First-principles data

With r²SCAN with spin–orbit coupling, we obtain for holes in the valence band of ordered Mg₀.₂Cd₀.₈O (space group I4/m) (remark: The undoped crystal's own electrons and holes change the coefficient by 10 μV/K or more up to 10¹⁹ per cm³ at 600 K and up to 10²⁰ at 900 K, and the second set's often at heavier doping and lower temperature too. Those values, of which some even have their sign reversed, hang on the gap, and on giving electrons and holes the same relaxation time. r2SCAN usually makes a gap too narrow. HSE06 gives these bands a gap of 1.33 eV) an absolute Seebeck coefficient S(T = 600 K) at doping level N = 1e+18 cm⁻³ of 36 μV/K, an absolute Seebeck coefficient S(T = 600 K) at doping level N = 1e+19 cm⁻³ of 588 μV/K, an absolute Seebeck coefficient S(T = 600 K) at doping level N = 1e+20 cm⁻³ of 416 μV/K and an absolute Seebeck coefficient S(T = 600 K) at doping level N = 1e+21 cm⁻³ of 221 μV/K. With HSE06 with spin–orbit coupling, we obtain for electron transport in As1 Ca3 Cl3 (space group Pm3̄m) an absolute Seebeck coefficient S(T = 600 K) at doping level N = 1e+18 cm⁻³ of -619 μV/K, an absolute Seebeck coefficient S(T = 600 K) at doping level N = 1e+19 cm⁻³ of -421 μV/K, an absolute Seebeck coefficient S(T = 600 K) at doping level N = 1e+20 cm⁻³ of -230 μV/K and an absolute Seebeck coefficient S(T = 600 K) at doping level N = 1e+21 cm⁻³ of -82 μV/K. With r²SCAN with spin–orbit coupling, we obtain for holes in the valence band of Bi1 O3 Y1 (space group R3c) an absolute Seebeck coefficient S(T = 600 K) at doping level N = 1e+18 cm⁻³ of 811 μV/K, an absolute Seebeck coefficient S(T = 600 K) at doping level N = 1e+19 cm⁻³ of 612 μV/K, an absolute Seebeck coefficient S(T = 600 K) at doping level N = 1e+20 cm⁻³ of 415 μV/K and an absolute Seebeck coefficient S(T = 600 K) at doping level N = 1e+21 cm⁻³ of 222 μV/K. Calculations on holes in Ba5Ta2O9(O2) (space group C2/c) with r²SCAN with spin–orbit coupling yield an absolute Seebeck coefficient S(T = 600 K) at doping level N = 1e+18 cm⁻³ of 708 μV/K, an absolute Seebeck coefficient S(T = 600 K) at doping level N = 1e+19 cm⁻³ of 509 μV/K, an absolute Seebeck coefficient S(T = 600 K) at doping level N = 1e+20 cm⁻³ of 310 μV/K and an absolute Seebeck coefficient S(T = 600 K) at doping level N = 1e+21 cm⁻³ of 107 μV/K. Calculations on electron transport in Cd3 O2 S1 (space group Cc) with r²SCAN with spin–orbit coupling (remark: The undoped crystal's own electrons and holes change the coefficient by 10 μV/K or more up to 10¹⁸ per cm³ at 600 K and up to 10¹⁸ at 900 K, and the second set's often at heavier doping and lower temperature too. Those values hang on the gap, and on giving electrons and holes the same relaxation time. r2SCAN usually makes a gap too narrow. HSE06 gives these bands a gap of 1.14 eV) yield an absolute Seebeck coefficient S(T = 600 K) at doping level N = 1e+18 cm⁻³ of -275 μV/K, an absolute Seebeck coefficient S(T = 600 K) at doping level N = 1e+19 cm⁻³ of -130 μV/K and an absolute Seebeck coefficient S(T = 600 K) at doping level N = 1e+20 cm⁻³ of -47 μV/K. With r²SCAN with spin–orbit coupling, we obtain for holes in the valence band of Cu2 Se4 W1 (space group P4̄2m) (remark: The undoped crystal's own electrons and holes change the coefficient by 10 μV/K or more up to 10¹⁸ per cm³ at 900 K, and the second set's often at heavier doping and lower temperature too. Those values hang on the gap, and on giving electrons and holes the same relaxation time. r2SCAN usually makes a gap too narrow. HSE06 gives these bands a gap of 1.59 eV) an absolute Seebeck coefficient S(T = 600 K) at doping level N = 1e+18 cm⁻³ of 694 μV/K, an absolute Seebeck coefficient S(T = 600 K) at doping level N = 1e+19 cm⁻³ of 496 μV/K, an absolute Seebeck coefficient S(T = 600 K) at doping level N = 1e+20 cm⁻³ of 301 μV/K and an absolute Seebeck coefficient S(T = 600 K) at doping level N = 1e+21 cm⁻³ of 128 μV/K. With r²SCAN with spin–orbit coupling, we obtain for electrons in HgSnS (space group Cmcm) (remark: The undoped crystal's own electrons and holes change the coefficient by 10 μV/K or more up to 10²⁰ per cm³ at 300 K, up to 10²¹ at 600 K and up to 10²¹ at 900 K, and the second set's often at heavier doping and lower temperature too. Those values hang on the overlap, and on giving electrons and holes the same relaxation time. r2SCAN can close a real gap. HSE06 gives these bands no gap) an absolute Seebeck coefficient S(T = 600 K) at doping level N = 1e+18 cm⁻³ of -16 μV/K, an absolute Seebeck coefficient S(T = 600 K) at doping level N = 1e+19 cm⁻³ of -16 μV/K, an absolute Seebeck coefficient S(T = 600 K) at doping level N = 1e+20 cm⁻³ of -24 μV/K and an absolute Seebeck coefficient S(T = 600 K) at doping level N = 1e+21 cm⁻³ of -24 μV/K. With r²SCAN with spin–orbit coupling, we obtain for holes in the valence band of Cd2 Mg1 S1 Se2 (space group Cmc2₁) an absolute Seebeck coefficient S(T = 600 K) at doping level N = 1e+18 cm⁻³ of 660 μV/K, an absolute Seebeck coefficient S(T = 600 K) at doping level N = 1e+19 cm⁻³ of 462 μV/K, an absolute Seebeck coefficient S(T = 600 K) at doping level N = 1e+20 cm⁻³ of 270 μV/K and an absolute Seebeck coefficient S(T = 600 K) at doping level N = 1e+21 cm⁻³ of 112 μV/K. Calculations on holes in SeS2 (space group C2) with HSE06 with spin–orbit coupling yield an absolute Seebeck coefficient S(T = 600 K) at doping level N = 1e+18 cm⁻³ of 630 μV/K, an absolute Seebeck coefficient S(T = 600 K) at doping level N = 1e+19 cm⁻³ of 432 μV/K, an absolute Seebeck coefficient S(T = 600 K) at doping level N = 1e+20 cm⁻³ of 240 μV/K and an absolute Seebeck coefficient S(T = 600 K) at doping level N = 1e+21 cm⁻³ of 93 μV/K. With HSE06 with spin–orbit coupling, we obtain for holes in Ca2Mg(PO4)2·2H2O (space group P-1) an absolute Seebeck coefficient S(T = 600 K) at doping level N = 1e+18 cm⁻³ of 748 μV/K, an absolute Seebeck coefficient S(T = 600 K) at doping level N = 1e+19 cm⁻³ of 550 μV/K, an absolute Seebeck coefficient S(T = 600 K) at doping level N = 1e+20 cm⁻³ of 353 μV/K and an absolute Seebeck coefficient S(T = 600 K) at doping level N = 1e+21 cm⁻³ of 167 μV/K. Calculations on holes in PbTaF7 (space group P21/m) with r²SCAN with spin–orbit coupling yield an absolute Seebeck coefficient S(T = 600 K) at doping level N = 1e+18 cm⁻³ of 733 μV/K, an absolute Seebeck coefficient S(T = 600 K) at doping level N = 1e+19 cm⁻³ of 535 μV/K, an absolute Seebeck coefficient S(T = 600 K) at doping level N = 1e+20 cm⁻³ of 337 μV/K and an absolute Seebeck coefficient S(T = 600 K) at doping level N = 1e+21 cm⁻³ of 146 μV/K. With r²SCAN with spin–orbit coupling, we obtain for holes in SrCa2Te3 (space group Immm) an absolute Seebeck coefficient S(T = 600 K) at doping level N = 1e+18 cm⁻³ of 546 μV/K, an absolute Seebeck coefficient S(T = 600 K) at doping level N = 1e+19 cm⁻³ of 350 μV/K, an absolute Seebeck coefficient S(T = 600 K) at doping level N = 1e+20 cm⁻³ of 167 μV/K and an absolute Seebeck coefficient S(T = 600 K) at doping level N = 1e+21 cm⁻³ of 52 μV/K. With r²SCAN with spin–orbit coupling, we obtain for holes in Ba2Ti6O11N2 (space group Cm) an absolute Seebeck coefficient S(T = 600 K) at doping level N = 1e+18 cm⁻³ of 734 μV/K, an absolute Seebeck coefficient S(T = 600 K) at doping level N = 1e+19 cm⁻³ of 536 μV/K, an absolute Seebeck coefficient S(T = 600 K) at doping level N = 1e+20 cm⁻³ of 336 μV/K and an absolute Seebeck coefficient S(T = 600 K) at doping level N = 1e+21 cm⁻³ of 130 μV/K. Calculations on holes in the valence band of Ag2 Se4 Sn1 Sr1 (space group I222) with HSE06 with spin–orbit coupling yield an absolute Seebeck coefficient S(T = 600 K) at doping level N = 1e+18 cm⁻³ of 455 μV/K, an absolute Seebeck coefficient S(T = 600 K) at doping level N = 1e+19 cm⁻³ of 263 μV/K and an absolute Seebeck coefficient S(T = 600 K) at doping level N = 1e+20 cm⁻³ of 101 μV/K. With r²SCAN with spin–orbit coupling, we obtain for electron transport in Cd1 F6 Pd1 (space group R3̄) an absolute Seebeck coefficient S(T = 600 K) at doping level N = 1e+18 cm⁻³ of -826 μV/K, an absolute Seebeck coefficient S(T = 600 K) at doping level N = 1e+19 cm⁻³ of -627 μV/K, an absolute Seebeck coefficient S(T = 600 K) at doping level N = 1e+20 cm⁻³ of -429 μV/K and an absolute Seebeck coefficient S(T = 600 K) at doping level N = 1e+21 cm⁻³ of -231 μV/K. Calculations on electron transport in B1 Ba3 N3 (space group P4/mmm) with HSE06 with spin–orbit coupling yield an absolute Seebeck coefficient S(T = 600 K) at doping level N = 1e+18 cm⁻³ of -504 μV/K, an absolute Seebeck coefficient S(T = 600 K) at doping level N = 1e+19 cm⁻³ of -308 μV/K, an absolute Seebeck coefficient S(T = 600 K) at doping level N = 1e+20 cm⁻³ of -135 μV/K and an absolute Seebeck coefficient S(T = 600 K) at doping level N = 1e+21 cm⁻³ of -75 μV/K.